Simulation summary

## 2H-NbSe2, I dopant on a Se site, 1 in 16
HSE06+D3(BJ) results
remark: doubtful: the cells may differ in a second way, such as a distortion that only some of them made, so their differences needn't come from the stated change
density of states within about 0.4 eV of the Fermi energy: 0.412 states/eV per atom

## La-Zn-In compound La2Zn2In (P4/mbm), (100) face, 14.4 Å film
r²SCAN+SOC results
E_surf: 0.97 J/m^2